Relaxed structures from a DFT study of H on P's site in InAl3P4 (P-43m)

They can include metastable forms and reference structures, such as a clean host or a free molecule. Learned potentials proposed many of the starting structures, and made any amorphous part.

A periodic cell (Al36HIn12P47), relaxed in r2SCAN:
96
Lattice="5.5794 11.1589 5.5794 5.5794 5.5794 -11.1589 -5.5794 11.1589 -5.5794" pbc="T T T"
Al -0.018 13.997 -13.98
P 1.496 15.402 -12.75
P 4.085 23.761 -12.611
Al 2.786 13.995 -11.238
In -0.001 16.738 -11.201
Al 2.745 19.511 -11.206
In 5.559 22.327 -11.15
In 5.586 6.045 -10.703
P 1.449 12.654 -9.754
P 4.043 9.708 -9.749
P 7.027 12.592 -9.7
P -1.454 15.266 -9.729
P 4.107 15.277 -9.724
P 1.444 18.181 -9.717
P 7.027 18.194 -9.68
P 4.073 20.855 -9.74
P 7.019 23.785 -9.698
Al 5.416 8.162 -8.593
Al 8.343 11.116 -8.372
Al 2.759 11.173 -8.4
Al 5.563 13.936 -8.383
Al 0.018 13.967 -8.389
Al 2.783 16.734 -8.375
Al -0.009 19.507 -8.371
Al 5.529 19.529 -8.388
Al 2.764 22.314 -8.38
Al 8.335 22.307 -8.369
Al 8.364 16.73 -8.34
P 6.969 9.528 -7.214
P 1.484 9.668 -7.058
P -1.393 12.566 -7.072
P 4.113 12.594 -7.055
P 4.104 23.799 -7.066
P 4.049 6.986 -7.047
P 1.454 15.292 -7.019
P 7.007 15.27 -7.04
P 4.087 18.202 -7.032
P 9.675 18.183 -6.996
P 1.436 20.854 -7.034
P 6.958 20.878 -7.049
In 5.591 11.064 -5.681
Al 2.779 8.328 -5.565
In 0.063 11.124 -5.605
Al 2.799 13.941 -5.583
Al 8.353 13.954 -5.577
In 5.557 16.738 -5.588
Al 2.76 19.531 -5.556
Al 8.295 19.532 -5.623
In 5.519 22.339 -5.57
Al -2.599 13.806 -5.496
In 0.023 16.775 -5.546
P -1.368 9.636 -4.164
H -2.809 12.446 -4.234
P 7 12.568 -4.172
P 1.481 6.957 -4.084
P 4.13 9.68 -4.145
P 1.48 12.598 -4.123
P -1.412 15.273 -4.09
P 4.106 15.285 -4.119
P 9.68 15.317 -4.142
P 7.007 18.183 -4.12
P 4.081 20.869 -4.094
P 1.43 18.249 -4.041
Al -2.565 11.21 -2.917
Al 0.039 8.313 -2.773
Al 2.803 11.131 -2.79
Al 5.546 13.903 -2.812
Al 0.058 13.951 -2.768
Al 2.782 16.747 -2.771
Al 8.297 16.672 -2.779
Al 5.559 19.523 -2.789
Al -0.01 2.754 -2.729
Al 2.8 5.486 -2.731
Al -0.013 19.62 -2.662
Al 2.73 22.291 -2.724
P -1.457 7.009 -1.466
P 4.114 7.012 -1.447
P 1.471 9.679 -1.446
P -1.412 12.633 -1.448
P 4.103 12.598 -1.443
P 6.96 15.242 -1.443
P 1.472 15.292 -1.42
P 4.093 18.219 -1.439
P 1.502 3.984 -1.324
P 1.339 21.062 -1.23
In 0.002 5.54 0.001
Al 2.802 8.351 0.026
In 0.022 11.142 0.013
In 5.575 11.155 0.017
Al 2.794 13.941 0.033
Al 8.338 13.929 -0.002
In 5.54 16.737 0.017
Al 2.737 19.572 -0.004
P 4.121 9.703 1.482
P 7.026 12.608 1.485
P 4.128 15.268 1.498

A periodic cell (Al36HIn12P47, charge -2), relaxed in r2SCAN:
96
Lattice="5.5794 11.1589 5.5794 5.5794 5.5794 -11.1589 -5.5794 11.1589 -5.5794" pbc="T T T"
H 1.779 17.522 -14.515
Al 2.768 22.242 -13.966
Al 2.861 16.594 -13.805
P 4.117 12.608 -12.616
P 4.159 18.161 -12.571
P 1.45 15.197 -12.529
In 5.575 11.142 -11.158
In -0.012 16.749 -11.182
Al 2.757 19.512 -11.201
In 5.568 22.345 -11.167
Al 2.806 13.903 -11.117
In 5.628 16.739 -11.105
In 6.051 6.615 -10.665
P 4.021 9.786 -9.713
P 1.434 12.622 -9.699
P 7.039 12.6 -9.694
P -1.475 15.304 -9.718
P 4.145 15.269 -9.68
P 1.452 18.188 -9.703
P 7.077 18.202 -9.659
P 4.094 20.861 -9.739
P 7.022 23.806 -9.711
Al 5.371 8.204 -8.539
Al 2.742 11.193 -8.351
Al 0.004 13.978 -8.406
Al 2.789 16.732 -8.364
Al 5.563 19.542 -8.39
Al 2.779 22.328 -8.385
Al 8.344 22.336 -8.391
Al 5.542 25.174 -8.411
Al 5.612 13.949 -8.339
P 6.96 9.565 -7.16
P -1.406 12.604 -7.141
P 6.994 20.891 -7.056
P 4.101 23.802 -7.063
P 4.027 7.03 -6.977
P 1.429 9.713 -7.026
P 4.126 12.62 -7.026
P 1.444 15.292 -7.026
P 7.071 15.294 -7.011
P 4.115 18.201 -7.043
P 9.77 18.221 -6.964
P 1.445 20.872 -7.038
Al -2.944 13.75 -5.756
Al 2.752 8.39 -5.557
In 5.626 11.114 -5.639
In -0.036 11.179 -5.586
Al 2.788 13.952 -5.575
In 5.598 16.758 -5.579
Al 2.763 19.513 -5.578
Al 8.361 19.555 -5.619
In 5.542 22.341 -5.59
Al 8.493 14.042 -5.53
In -0.066 16.689 -5.536
P 7.063 12.633 -4.17
P -1.578 15.144 -4.192
P 9.892 15.481 -4.212
P 1.429 7.057 -4.128
P -1.443 9.678 -4.123
P 4.135 9.715 -4.129
P 1.451 12.611 -4.123
P 4.119 15.298 -4.13
P 1.407 18.202 -4.107
P 7.05 18.211 -4.121
P 4.095 20.859 -4.14
Al 2.774 5.612 -2.816
Al -0.004 8.362 -2.778
Al 5.577 8.366 -2.787
Al 2.791 11.156 -2.789
Al -0.046 13.931 -2.814
Al 5.582 13.938 -2.816
Al 8.414 16.701 -2.827
Al 2.768 16.75 -2.796
Al 5.568 19.534 -2.808
Al 2.741 22.27 -2.751
Al 0.042 19.608 -2.687
P 1.442 4.174 -1.524
P 4.115 12.624 -1.465
P 1.42 15.28 -1.48
P 7.017 15.287 -1.483
P -1.482 18.189 -1.481
P 4.085 18.23 -1.472
P 4.12 7.036 -1.45
P 1.467 9.695 -1.44
P 1.344 21.044 -1.294
Al 2.805 8.369 0.029
In 5.574 11.175 0.016
Al 2.77 13.962 -0.012
Al 8.342 13.955 -0.007
In 5.562 16.768 -0.037
Al 2.721 19.603 -0.043
P 4.103 15.314 1.418
P 4.137 9.712 1.484
P 7.029 12.629 1.471
Al 5.533 13.971 2.785
Al 2.868 11.195 2.867

A periodic cell (Al36HIn12P47, charge -1, atomic moments summing to 0.3 μB), relaxed in r2SCAN:
96
Lattice="5.5794 11.1589 5.5794 5.5794 5.5794 -11.1589 -5.5794 11.1589 -5.5794" pbc="T T T"
Al -0.013 14.01 -13.982
P 1.5 15.34 -12.685
P 4.124 12.589 -12.613
P 4.099 23.761 -12.617
Al 2.79 13.964 -11.196
In 0.007 16.727 -11.192
Al 2.773 19.5 -11.188
In 5.575 22.33 -11.153
In 5.771 6.204 -10.723
P 4.09 9.694 -9.728
P 1.461 12.629 -9.723
P 7.041 12.588 -9.694
P -1.444 15.268 -9.72
P 4.123 15.265 -9.699
P 1.453 18.177 -9.705
P 7.052 18.196 -9.669
P 4.095 20.858 -9.728
P 7.027 23.794 -9.7
Al 5.472 8.138 -8.552
Al 2.782 11.154 -8.392
Al 5.585 13.93 -8.365
Al 0.013 13.953 -8.374
Al 2.786 16.724 -8.362
Al 0.001 19.51 -8.364
Al 5.552 19.53 -8.379
Al 2.782 22.321 -8.377
Al 8.346 22.317 -8.376
Al -2.821 11.139 -8.313
Al 8.396 16.748 -8.322
P 6.992 9.536 -7.177
P 1.47 9.687 -7.053
P -1.418 12.591 -7.065
P 4.115 23.804 -7.062
P 4.058 6.995 -7.021
P 4.124 12.591 -7.043
P 1.452 15.284 -7.008
P 7.035 15.276 -7.031
P 4.1 18.198 -7.03
P 9.714 18.205 -6.997
P 1.45 20.86 -7.035
P 6.984 20.88 -7.043
In 5.613 11.077 -5.661
Al -2.815 8.42 -5.575
Al 2.777 8.355 -5.572
In 0.018 11.135 -5.594
Al 2.796 13.931 -5.574
Al 8.409 13.985 -5.561
In 5.572 16.737 -5.583
Al 2.762 19.521 -5.558
Al 8.334 19.538 -5.616
In 5.539 22.342 -5.574
Al -2.858 13.715 -5.541
In -0.028 16.72 -5.525
P 7.032 12.589 -4.169
P 9.769 15.386 -4.181
P 1.479 6.996 -4.114
P -1.366 9.629 -4.124
P 4.139 9.689 -4.137
H -2.904 12.304 -4.113
P 1.465 12.595 -4.118
P -1.509 15.191 -4.142
P 4.113 15.281 -4.119
P 1.418 18.23 -4.059
P 7.027 18.187 -4.127
P 4.093 20.864 -4.112
Al -2.627 11.18 -2.857
Al -0.015 2.794 -2.766
Al 2.798 5.533 -2.775
Al 0.042 8.313 -2.766
Al 2.8 11.134 -2.787
Al 0.002 13.938 -2.787
Al 5.568 13.915 -2.809
Al -2.798 16.675 -2.799
Al 2.782 16.748 -2.78
Al 8.349 16.684 -2.8
Al 5.572 19.524 -2.8
Al 0.012 19.622 -2.659
P 4.113 12.605 -1.452
P 1.45 15.285 -1.454
P 6.996 15.256 -1.458
P 4.1 18.221 -1.454
P 1.491 4.069 -1.432
P 4.127 7.013 -1.447
P 1.481 9.676 -1.434
P -1.4 12.601 -1.415
P 1.376 21.061 -1.241
In 0.017 5.537 -0.01
Al 2.816 8.349 0.031
In 0.039 11.137 0.039
In 5.581 11.161 0.016
Al 2.782 13.948 0.007
Al 8.351 13.937 0.001
In 5.56 16.748 -0.005
P 4.135 9.708 1.49
P 7.032 12.612 1.478
P 4.116 15.286 1.456

A periodic cell (Al36HIn12P47, charge +1, atomic moments summing to 0.4 μB), relaxed in r2SCAN:
96
Lattice="5.5794 11.1589 5.5794 5.5794 5.5794 -11.1589 -5.5794 11.1589 -5.5794" pbc="T T T"
Al 0.003 13.966 -13.964
P 1.485 15.391 -12.739
P 4.102 23.759 -12.62
Al 2.789 13.996 -11.228
In 0.019 16.724 -11.169
Al 2.768 19.504 -11.172
In 5.571 22.321 -11.157
In 5.519 5.719 -11.029
P 4.049 9.742 -9.767
P 1.444 12.656 -9.755
P -1.455 15.269 -9.718
P 4.11 15.282 -9.723
P 1.45 18.184 -9.704
P 7.026 18.192 -9.698
P 4.095 20.858 -9.731
P 7.031 23.774 -9.699
Al 2.749 11.194 -8.392
Al 5.567 13.946 -8.384
Al 0.012 13.961 -8.383
Al 2.785 16.728 -8.369
Al 8.356 16.723 -8.371
Al -0.006 19.513 -8.366
Al 5.547 19.523 -8.387
Al 2.778 22.31 -8.378
Al 8.355 22.302 -8.372
Al 5.305 8.45 -8.299
P 7.005 9.611 -7.126
P 1.485 9.677 -7.056
P -1.409 12.567 -7.061
P 4.112 12.608 -7.057
P 6.983 20.873 -7.051
P 4.113 23.791 -7.06
P 4.052 6.972 -7.01
P 1.452 15.282 -7.024
P 7.017 15.277 -7.043
P 4.099 18.197 -7.04
P 9.667 18.216 -7.037
P 1.447 20.854 -7.037
In 0.062 11.132 -5.602
In 5.568 11.124 -5.623
Al 2.794 13.943 -5.58
Al 8.351 13.94 -5.597
In 5.558 16.735 -5.593
In 0.008 16.752 -5.566
Al 2.772 19.524 -5.572
Al 8.298 19.527 -5.609
In 5.54 22.331 -5.58
Al 2.762 8.343 -5.544
Al -2.632 13.825 -5.511
P -1.391 9.663 -4.168
H -3.032 12.462 -4.237
P 7.021 12.588 -4.152
P 1.466 6.972 -4.081
P 4.126 9.684 -4.134
P 1.473 12.603 -4.122
P -1.429 15.263 -4.092
P 4.115 15.281 -4.125
P 9.673 15.281 -4.113
P 1.442 18.214 -4.083
P 7.01 18.186 -4.13
P 4.105 20.858 -4.116
Al -2.616 11.21 -2.909
Al 0.012 2.773 -2.764
Al 0.022 8.336 -2.777
Al 2.8 11.142 -2.787
Al 5.559 13.922 -2.804
Al 0.055 13.955 -2.769
Al 2.792 16.74 -2.782
Al 8.301 16.7 -2.795
Al 5.568 19.526 -2.79
Al 2.768 22.298 -2.774
Al 2.798 5.503 -2.737
Al -0.014 19.562 -2.739
P -1.46 7.021 -1.468
P 4.113 7.018 -1.452
P 1.462 9.691 -1.454
P -1.434 12.638 -1.467
P 4.114 12.605 -1.451
P 6.993 15.256 -1.45
P 4.112 18.206 -1.452
P 1.478 15.291 -1.43
P 1.411 20.948 -1.353
P 1.492 4 -1.34
In 0.021 5.574 -0.016
Al 2.797 8.363 0.008
In 0.006 11.148 -0.002
In 5.582 11.157 0.003
Al 2.799 13.94 0.021
Al 8.355 13.936 -0.006
In 5.56 16.738 0.007
Al 2.77 19.531 0
P 1.454 7.029 1.455
P 4.126 9.704 1.462
P 7.037 12.608 1.469
P 4.137 15.271 1.479
Al 2.776 5.563 2.772

A periodic cell (Al18HIn6P23, charge +2), relaxed in r2SCAN:
48
Lattice="-5.5794 -5.5794 5.5794 -5.5794 5.5794 5.5794 -5.5794 0 -11.1589" pbc="T T T"
P -7.092 1.438 -6.99
Al -8.084 -2.476 -5.943
In -5.633 0.004 -5.517
Al -8.405 2.809 -5.55
P -12.557 -1.55 -4.122
P -7.121 -1.496 -4.086
P -9.734 1.455 -4.141
H -9.905 -4.257 -3.292
Al -8.444 0.017 -2.777
Al -2.871 0.015 -2.802
Al -11.152 2.792 -2.821
Al -5.681 2.849 -2.766
Al -11.156 -2.884 -2.683
P -4.175 -1.453 -1.463
P -12.6 1.416 -1.518
P -7.099 1.462 -1.46
P -7.109 -4.091 -1.44
P -9.736 -1.477 -1.445
P -9.79 4.128 -1.415
Al -8.411 -2.771 0.042
In -11.195 -0.015 0.027
In -5.638 0.001 -0.02
Al -8.406 2.791 0.012
P -4.183 1.48 1.422
P -9.792 -4.077 1.483
P -7.064 -1.444 1.466
P -1.508 -1.444 1.49
P -12.759 -1.349 1.484
P -9.738 1.446 1.452
P -7.095 4.147 1.463
Al -5.594 -2.808 2.731
Al -8.401 0.008 2.798
Al -2.852 0.071 2.761
Al -11.186 2.755 2.793
Al -5.638 2.788 2.767
Al -14.094 0.063 2.911
P -7.086 -4.073 4.096
P -9.746 -1.438 4.119
P -4.192 -1.418 4.065
P -7.064 1.46 4.133
In -5.841 5.36 5.329
Al -8.423 -2.767 5.579
In -11.221 -0.013 5.563
In -5.622 0.006 5.591
Al -8.421 2.786 5.56
P -9.725 1.426 7.008
Al -8.367 -0.029 8.302
P -9.685 -1.461 9.672

A periodic cell (Al18HIn6P23, charge +2), relaxed in r2SCAN with forces of up to 0.15 eV/Å left:
48
Lattice="-5.5794 -5.5794 5.5794 -5.5794 5.5794 5.5794 -5.5794 0 -11.1589" pbc="T T T"
P -6.999 1.415 -7.046
P -9.65 4.088 -7.028
Al -8.37 2.725 -5.552
Al -8.484 -2.758 -5.523
In -5.593 -0.04 -5.542
H -9.708 -3.469 -4.451
P -7.066 -1.499 -4.1
P -9.716 1.418 -4.099
P -12.617 4.09 -4.063
Al -13.955 0.016 -2.779
Al -8.353 -0.009 -2.777
Al -2.791 -0.042 -2.775
Al -5.536 2.72 -2.758
Al -11.265 -2.644 -2.724
Al -11.178 2.72 -2.747
P -7.046 -4.146 -1.462
P -9.677 -1.493 -1.463
P -4.129 -1.487 -1.448
P -12.689 1.444 -1.373
P -7.028 1.431 -1.438
P -9.735 4.042 -1.392
Al -8.387 -2.842 0.027
In -11.153 -0.012 -0.008
In -5.585 -0.038 0.007
Al -8.344 2.725 0.057
P -12.554 -1.541 1.43
P -7.048 -1.492 1.449
P -9.696 -4.181 1.468
P -9.7 1.399 1.471
P -4.129 1.422 1.465
P -7.023 4.112 1.47
Al -5.582 -2.791 2.78
Al -8.357 -0.038 2.801
Al -2.802 -0.007 2.802
Al -11.144 2.755 2.774
Al -5.583 2.758 2.784
Al -13.634 -0.383 3.107
P -7.043 -4.107 4.137
P -9.697 -1.481 4.131
P -4.147 -1.454 4.121
P -7.04 1.448 4.121
In -5.768 5.36 5.395
Al -8.404 -2.808 5.606
In -11.131 -0.032 5.601
In -5.586 0.011 5.561
Al -8.377 2.761 5.575
P -7.059 -1.433 7.008
P -9.71 1.452 7.045

A periodic cell (Al18HIn6P23), relaxed in r2SCAN with forces of up to 0.31 eV/Å left:
48
Lattice="-5.5794 -5.5794 5.5794 -5.5794 5.5794 5.5794 -5.5794 0 -11.1589" pbc="T T T"
P -6.882 -1.32 -9.762
Al -8.347 -0.05 -8.373
P -7.154 1.394 -6.915
Al -8.398 -3.004 -5.653
In -5.599 -0.06 -5.566
Al -8.45 2.774 -5.567
In -10.646 -5.219 -5.307
P -7.109 -1.58 -4.17
P -9.733 1.423 -4.113
H -10.863 -3.906 -3.617
Al -8.399 -0.068 -2.831
Al -5.557 2.728 -2.808
Al -11.173 2.804 -2.837
Al -11.444 -2.773 -2.687
Al -2.693 -0.026 -2.74
P -7.064 -4.153 -1.54
P -9.74 -1.555 -1.525
P -4.104 -1.475 -1.481
P -12.584 1.409 -1.543
P -7.047 1.4 -1.496
P -9.705 4.142 -1.521
P -15.3 -1.417 -1.431
In -11.132 -0.031 -0.069
Al -8.401 -2.85 -0.038
In -5.57 -0.028 -0.013
Al -8.344 2.793 -0.049
P -12.558 -1.528 1.386
P -7.061 -1.494 1.41
P -9.695 1.442 1.399
P -6.999 4.116 1.424
P -9.666 -4.201 1.466
P -4.119 1.423 1.46
Al -13.874 -0.095 2.678
Al -5.605 -2.811 2.768
Al -8.362 -0.014 2.753
Al -11.147 2.769 2.751
Al -5.557 2.797 2.798
P -9.686 -1.495 4.086
P -4.123 -1.534 4.118
P -7.019 1.436 4.102
P -6.899 -4.17 4.221
In -11.13 -0.007 5.527
Al -8.356 -2.836 5.559
In -5.568 -0.037 5.557
Al -8.275 2.853 5.565
P -7.108 -1.427 6.997
P -9.691 1.501 6.981
Al -8.421 -0.008 8.324

A periodic cell (Al18HIn6P23), relaxed in r2SCAN with forces of up to 0.27 eV/Å left:
48
Lattice="-5.5794 -5.5794 5.5794 -5.5794 5.5794 5.5794 -5.5794 0 -11.1589" pbc="T T T"
P -6.896 -1.322 -9.741
Al -8.347 -0.031 -8.363
P -9.71 -1.514 -7.023
P -7.12 1.416 -6.942
Al -8.34 -2.925 -5.656
In -5.567 -0.034 -5.581
Al -8.421 2.789 -5.579
In -10.657 -5.25 -5.253
P -7.08 -1.533 -4.162
P -9.723 1.449 -4.121
H -10.92 -3.764 -3.783
Al -8.393 -0.036 -2.829
Al -5.55 2.746 -2.811
Al -11.16 2.818 -2.825
Al -11.453 -2.717 -2.727
Al -2.684 -0.001 -2.732
P -7.072 -4.146 -1.562
P -9.733 -1.538 -1.54
P -4.098 -1.455 -1.48
P -12.581 1.423 -1.53
P -7.035 1.419 -1.491
P -9.684 4.164 -1.534
P -15.295 -1.397 -1.421
In -11.12 -0.024 -0.063
Al -8.337 2.817 -0.052
Al -8.387 -2.835 -0.05
In -5.562 -0.011 -0.007
P -12.547 -1.516 1.386
P -7.058 -1.475 1.412
P -9.688 1.465 1.397
P -6.998 4.138 1.427
P -9.651 -4.177 1.466
P -4.118 1.442 1.472
Al -13.917 -0.043 2.592
Al -5.613 -2.796 2.779
Al -8.364 0.003 2.752
Al -11.14 2.784 2.758
Al -5.557 2.823 2.802
P -9.685 -1.477 4.088
P -7.019 1.457 4.099
P -6.888 -4.158 4.244
In -11.141 0.013 5.518
Al -8.357 -2.815 5.566
In -5.577 -0.008 5.568
Al -8.28 2.867 5.566
P -7.145 -1.368 7
P -9.71 1.53 6.979
Al -8.45 0.037 8.333

A periodic cell (Al18HIn6P23), relaxed in r2SCAN with forces of up to 0.28 eV/Å left:
48
Lattice="-5.5794 -5.5794 5.5794 -5.5794 5.5794 5.5794 -5.5794 0 -11.1589" pbc="T T T"
P -6.958 1.394 -7.11
Al -8.171 -2.612 -5.846
Al -8.318 2.716 -5.683
In -5.495 -0.042 -5.621
P -7.029 -1.49 -4.155
P -9.673 1.418 -4.183
P -12.525 4.12 -4.175
H -10.437 -3.268 -4.06
Al -11.271 -2.649 -2.859
Al -8.37 -0.018 -2.819
Al -11.153 2.729 -2.841
Al -5.524 2.699 -2.824
Al -2.649 -0.042 -2.719
P -9.695 -1.49 -1.507
P -4.106 -1.504 -1.502
P -12.62 1.373 -1.51
P -6.997 1.389 -1.476
P -9.689 4.024 -1.495
Al -8.364 -2.876 -0.082
In -11.14 -0.059 -0.021
In -5.547 -0.074 -0.008
Al -8.328 2.74 -0.026
In -16.161 0.049 0.452
P -12.542 -1.595 1.381
P -7.043 -1.537 1.407
P -9.687 1.409 1.416
P -4.1 1.416 1.423
P -6.995 4.092 1.418
P -9.608 -4.212 1.462
Al -14.069 -0.187 2.519
Al -8.361 -0.064 2.742
Al -2.732 -0.036 2.714
Al -5.612 -2.87 2.776
Al -11.152 2.717 2.751
Al -5.55 2.766 2.765
P -12.724 1.348 3.933
P -9.671 -1.529 4.082
P -4.15 -1.455 4.051
P -7.031 1.417 4.059
P -4.114 4.087 4.113
P -6.814 -4.248 4.297
Al -8.311 -2.854 5.541
In -11.185 -0.037 5.462
Al -8.319 2.783 5.532
In -5.594 -0.011 5.553
P -9.749 1.461 6.947
P -7.144 -1.37 6.984
Al -8.488 -0.005 8.316

A periodic cell (Al18HIn6P23, charge -2), relaxed in r2SCAN with forces of up to 0.11 eV/Å left:
48
Lattice="-5.5794 -5.5794 5.5794 -5.5794 5.5794 5.5794 -5.5794 0 -11.1589" pbc="T T T"
P -7.028 -1.437 -9.689
P -7.091 1.491 -7.037
In -5.546 0.06 -5.637
Al -8.43 2.793 -5.592
Al -8.424 -2.677 -5.52
In -10.799 -5.176 -4.746
H -9.7 -2.888 -4.473
P -6.985 -1.378 -4.146
P -9.755 1.461 -4.096
Al -11.257 -2.937 -3.084
Al -5.595 -2.784 -2.825
Al -8.398 -0.015 -2.804
Al -5.551 2.741 -2.811
Al -2.682 0.031 -2.705
Al -11.242 2.775 -2.746
P -7.126 -4.163 -1.601
P -9.761 -1.568 -1.597
P -4.119 -1.454 -1.462
P -7.047 1.442 -1.454
P -9.702 4.118 -1.492
P -12.702 1.473 -1.383
P -15.389 -1.32 -1.285
Al -8.385 -2.805 -0.08
In -11.189 -0.084 -0.085
In -5.566 0.014 0.019
Al -8.385 2.805 -0.009
P -12.566 -1.554 1.425
P -7.062 -1.466 1.419
P -9.74 1.428 1.4
P -9.62 -4.144 1.469
P -4.134 1.509 1.466
P -7.03 4.133 1.455
Al -14.069 -0.049 2.491
Al -5.63 -2.799 2.82
Al -8.387 0.008 2.751
Al -2.794 0.015 2.775
Al -5.553 2.876 2.861
P -9.715 -1.453 4.095
P -4.158 -1.403 4.077
P -7.057 1.472 4.099
P -6.9 -4.158 4.296
In -11.214 0.024 5.514
Al -8.356 -2.765 5.565
In -5.614 0.007 5.58
Al -8.353 2.814 5.6
P -7.14 -1.361 7.043
P -9.761 1.477 7.013
Al -8.481 0.022 8.435

A periodic cell (Al18HIn6P23, charge -1, atomic moments summing to 0.4 μB), relaxed in r2SCAN with forces of up to 0.29 eV/Å left:
48
Lattice="-5.5794 -5.5794 5.5794 -5.5794 5.5794 5.5794 -5.5794 0 -11.1589" pbc="T T T"
P -7.116 1.398 -6.954
Al -8.489 -2.991 -5.769
In -5.6 -0.094 -5.594
Al -8.403 2.781 -5.596
In -10.401 -5.095 -5.328
P -7.14 -1.61 -4.218
P -12.378 4.303 -4.247
P -9.703 1.427 -4.15
H -10.582 -3.961 -3.435
Al -8.378 -0.07 -2.859
Al -11.148 2.812 -2.868
Al -2.676 -0.022 -2.771
Al -5.529 2.724 -2.837
Al -11.336 -2.795 -2.691
P -7.08 -4.19 -1.571
P -12.566 1.416 -1.587
P -9.715 -1.51 -1.504
P -4.091 -1.489 -1.514
P -15.254 -1.416 -1.462
P -7.015 1.387 -1.518
P -9.685 4.066 -1.476
Al -8.381 -2.86 -0.065
In -11.15 -0.013 -0.063
In -5.536 -0.034 -0.036
Al -8.324 2.752 -0.042
P -9.662 -4.215 1.43
P -12.543 -1.535 1.397
P -7.037 -1.501 1.379
P -9.685 1.429 1.411
P -4.084 1.449 1.406
P -6.975 4.106 1.403
Al -13.992 -0.124 2.636
Al -5.578 -2.826 2.729
Al -8.337 -0.022 2.737
Al -2.711 -0.02 2.7
Al -11.173 2.753 2.733
Al -5.517 2.804 2.774
P -4.095 -1.463 3.992
P -9.655 -1.497 4.063
P -6.992 1.443 4.076
P -6.865 -4.196 4.177
Al -8.3 -2.848 5.499
In -11.119 -0.004 5.493
In -5.521 -0.037 5.509
Al -8.231 2.874 5.551
P -9.646 1.479 6.948
P -7.019 -1.474 6.96
Al -8.358 -0.039 8.282

A periodic cell (Al18HIn6P23, charge -1, atomic moments summing to 0.4 μB), relaxed in r2SCAN with forces of up to 0.37 eV/Å left:
48
Lattice="-5.5794 -5.5794 5.5794 -5.5794 5.5794 5.5794 -5.5794 0 -11.1589" pbc="T T T"
P -6.832 -1.285 -9.776
Al -8.312 -0.016 -8.412
P -7.111 1.405 -6.928
Al -8.488 -2.967 -5.721
In -11.127 -0.019 -5.604
Al -8.408 2.779 -5.564
In -5.601 -0.08 -5.549
In -10.383 -5.129 -5.217
P -7.148 -1.587 -4.171
P -9.715 1.438 -4.111
H -10.681 -3.808 -3.546
Al -8.394 -0.056 -2.813
Al -5.543 2.726 -2.792
Al -11.167 2.814 -2.826
Al -11.388 -2.731 -2.664
Al -2.679 -0.009 -2.709
P -7.115 -4.189 -1.543
P -9.738 -1.495 -1.463
P -4.111 -1.479 -1.471
P -12.586 1.426 -1.542
P -7.033 1.398 -1.466
P -15.271 -1.412 -1.414
P -9.702 4.071 -1.435
Al -8.401 -2.852 -0.027
In -11.171 -0.002 -0.016
In -5.553 -0.029 0.013
Al -8.345 2.762 0.006
P -12.553 -1.538 1.436
P -7.064 -1.491 1.424
P -9.665 -4.208 1.48
P -9.707 1.44 1.456
P -4.106 1.457 1.456
P -6.996 4.115 1.451
Al -14.02 -0.136 2.652
Al -5.607 -2.812 2.783
Al -8.366 -0.017 2.783
Al -11.194 2.762 2.777
Al -5.537 2.815 2.821
P -4.118 -1.453 4.046
P -9.682 -1.492 4.112
P -7.017 1.452 4.114
P -6.862 -4.189 4.253
In -11.15 0.006 5.532
Al -8.321 -2.837 5.551
Al -8.259 2.877 5.593
P -7.077 -1.421 6.999
P -9.688 1.5 6.989
Al -8.406 -0.007 8.33

A periodic cell (Al18HIn6P23, charge +2), relaxed in HSE06:
48
Lattice="-5.5794 -5.5794 5.5794 -5.5794 5.5794 5.5794 -5.5794 0 -11.1589" pbc="T T T"
P -7.047 -1.431 -9.656
P -7.072 1.444 -7.029
Al -8.057 -2.464 -5.941
In -5.563 0.052 -5.568
Al -8.388 2.799 -5.588
P -9.689 1.45 -4.151
P -7.03 -1.47 -4.124
H -10.586 -4.012 -4.033
Al -11.282 -2.857 -2.88
Al -8.39 -0.004 -2.807
Al -2.773 -0.016 -2.777
Al -11.115 2.784 -2.844
Al -5.553 2.751 -2.789
P -9.718 -1.565 -1.583
P -7.029 -4.097 -1.483
P -4.136 -1.447 -1.462
P -12.555 1.427 -1.506
P -7.042 1.44 -1.475
P -15.289 -1.339 -1.362
P -9.729 4.098 -1.418
In -11.08 -0.041 -0.065
Al -8.393 -2.792 -0.019
In -5.582 0.014 0.004
Al -8.335 2.76 0.021
In -0.109 0.08 0.055
P -12.548 -1.489 1.394
P -7.051 -1.456 1.424
P -9.683 1.415 1.424
P -7.022 4.143 1.45
P -9.668 -4.132 1.464
P -4.158 1.507 1.465
Al -5.607 -2.796 2.742
Al -11.105 2.763 2.748
Al -8.355 -0.007 2.787
Al -2.84 0.046 2.772
Al -5.584 2.851 2.833
Al -13.613 -0.333 3.087
P -7.058 -4.068 4.129
P -9.725 -1.44 4.1
P -4.197 -1.417 4.091
P -7.035 1.473 4.114
Al -8.424 -2.754 5.57
In -11.13 0.011 5.59
In -5.62 0.03 5.598
Al -8.358 2.816 5.555
P -7.088 -1.435 7.018
P -9.694 1.493 7.019
Al -8.402 0.028 8.352

A periodic cell (Al18HIn6P23, charge +1, net moment 1 μB), relaxed in HSE06:
48
Lattice="-5.5794 -5.5794 5.5794 -5.5794 5.5794 5.5794 -5.5794 0 -11.1589" pbc="T T T"
P -7.082 -1.444 -9.642
P -7.141 1.423 -6.976
P -9.717 -1.584 -6.877
In -5.556 0.009 -5.608
Al -8.435 2.827 -5.551
Al -8.213 -2.905 -5.504
In -11.18 -0.008 -5.55
In -11.247 -5.427 -5.401
H -8.635 -4.239 -4.267
P -6.997 -1.453 -4.114
P -9.731 1.461 -4.112
Al -8.377 0 -2.821
Al -2.792 0.006 -2.774
Al -11.138 2.836 -2.792
Al -5.577 2.783 -2.788
Al -11.431 -2.739 -2.723
P -9.7 -1.566 -1.573
P -9.654 4.26 -1.58
P -7.011 -4.08 -1.477
P -12.55 1.439 -1.476
P -7.046 1.448 -1.469
P -4.118 -1.431 -1.431
P -15.356 -1.329 -1.328
In -11.084 -0.044 -0.064
Al -8.359 2.852 -0.061
Al -8.377 -2.807 -0.002
In -5.591 0.024 0.029
P -12.561 -1.469 1.398
P -9.682 1.477 1.395
P -9.708 -4.131 1.455
P -7.054 -1.451 1.459
P -4.157 1.46 1.542
P -7.046 4.141 1.462
Al -13.786 0.088 2.654
Al -5.615 -2.781 2.83
Al -8.377 0.022 2.781
Al -11.103 2.805 2.785
Al -2.877 -0.066 2.877
Al -5.608 2.844 2.858
P -9.728 -1.437 4.123
P -7.078 -4.094 4.162
P -7.051 1.46 4.155
Al -8.447 -2.789 5.604
In -11.172 0.011 5.586
Al -8.388 2.799 5.603
P -7.148 -1.406 7.038
P -9.749 1.486 7.058
Al -8.438 0.051 8.417
